{"formula": "cubic perovskite KBiO3", "sg": "Pm-3m", "xc": "DFT (r2SCAN)", "magnetization M [μB/atom]": 0.00}
{"formula": "SnICl", "sg": "#62", "xc": "optB86b-vdW", "magnetization M [μB/atom]": 0.00}
{"formula": "cesium cobalt oxide (Cs3CoO4)", "sg": "#42", "xc": "r²SCAN+U", "magnetization M [μB/atom]": 0.00}
{"formula": "Sc4AgC2I", "sg": "#187", "xc": "r²SCAN+rVV10", "remark": "the magnetic order is undecided", "magnetization M [μB/atom]": 0.08}
{"formula": "Tl5Se2I", "sg": "#140", "xc": "DFT (PBE)", "magnetization M [μB/atom]": 0.00}
{"formula": "barium metaniobate", "sg": "#165", "xc": "DFT (r2SCAN)", "magnetization M [μB/atom]": 0.00}
{"formula": "cadmium tetraphosphide", "sg": "#14", "xc": "DFT (r2SCAN)", "magnetization M [μB/atom]": 0.00}
{"formula": "YGa2", "sg": "P6/mmm", "xc": "DFT (PBEsol)", "magnetization M [μB/atom]": 0.00}
{"formula": "sodium stannite", "sg": "#15", "xc": "r²SCAN+rVV10", "magnetization M [μB/atom]": 0.00}
{"formula": "BaAlGeH", "sg": "#164", "xc": "r²SCAN+rVV10", "magnetization M [μB/atom]": 0.00}
{"formula": "dysprosium tantalate", "sg": "#13", "xc": "DFT (r2SCAN)", "remark": "4f moments left out", "magnetization M [μB/atom]": 0.00}
{"formula": "potassium sodium magnesium hydride (KNa2Mg2H7)", "sg": "#139", "xc": "rev-vdW-DF2", "magnetization M [μB/atom]": 0.00}
{"formula": "NaSbSe2", "sg": "#43", "xc": "hybrid DFT (HSE06)", "magnetization M [μB/atom]": 0.00}
{"formula": "lanthanum hafnium phosphide (LaHfP2)", "sg": "#166", "xc": "DFT (r2SCAN)", "magnetization M [μB/atom]": 0.00}
{"formula": "sodium lithium zirconium fluoride (NaLiZrF6)", "sg": "#162", "xc": "DFT (r2SCAN)", "magnetization M [μB/atom]": 0.00}
{"formula": "Ba5O4(O2)", "sg": "#8", "xc": "DFT (r2SCAN)", "magnetization M [μB/atom]": 0.00}
{"formula": "Yb-Cd-Pb compound YbCdPb", "sg": "#189", "xc": "DFT (r2SCAN)", "magnetization M [μB/atom]": 0.00}
{"formula": "Th-Rh-Pb compound ThRh2Pb", "sg": "#225", "xc": "DFT (PBEsol)", "magnetization M [μB/atom]": 0.00}
{"formula": "ferroelectric lithium tantalate", "sg": "#161", "xc": "hybrid DFT (HSE06)", "magnetization M [μB/atom]": 0.00}
{"formula": "Na5CaGeSb", "sg": "#187", "xc": "DFT (r2SCAN)", "magnetization M [μB/atom]": 0.00}
{"formula": "yttrium osmium beryllium hydride (YOsBeH6)", "sg": "#216", "xc": "DFT (PBEsol)", "magnetization M [μB/atom]": 0.00}
{"formula": "tetragonal perovskite sodium tantalum oxide", "xc": "DFT (r2SCAN)", "magnetization M [μB/atom]": 0.00}
{"formula": "potassium gallium fluoride (KGaF3)", "sg": "#162", "xc": "DFT (r2SCAN)", "magnetization M [μB/atom]": 0.00}
{"formula": "nickel indium antimonide (Ni2InSb)", "sg": "#187", "xc": "DFT (r2SCAN)", "magnetization M [μB/atom]": 0.00}